At the vdW-DF3-opt1 level, a GaNiLa₂Si₂(100) slab (Imm2, No. 44) (thickness t = 8.3 Å) shows a work function of 3.52 eV.